When Ag$_{2}$Mo$_{5}$ [C2/m, No. 12] is calculated with r²SCAN, the average Ag-site bond length (12 nearest neighbors) is 2.844 Å.